Ti(N(CH3)2)2(C2H4)Cl adsorbed on Al-terminated Al3Ti(110)
functional: r²SCAN+rVV10//rev-vdW-DF2
remark: the same calculation in rev-vdW-DF2 missed its lab check
E_f [Ti(s)/CH₄(g)/NH₃(g)/HCl(g)/H₂(g) references]: 1.79 eV

the Σ53 (950)[001] symmetric tilt grain boundary in fcc Cu
functional: DFT-PBEsol
remark: not checked against measurements
work of separation: 3.00 J/m²

tantalum (space group Im3̄m, cubic), substitutional Al
functional: LAK + defect scattering theory
residual resistivity increase per at.% of defects, dilute limit: 6.31 μΩ cm per at.%

pseudomorphic Fe on Pd(100)
functional: RPBE
remark: the same calculation in r2SCAN+rVV10 missed its lab check on wetting; the slab's magnetism may be an artefact
layer 2 addition energy per atom, relative to the equilibrium bulk metal: 0.02 eV
layer 3 addition energy per atom, relative to the equilibrium bulk metal: -0.04 eV
energy of the substrate-capped first monolayer relative to the uncapped overlayer, per film atom: -0.84 eV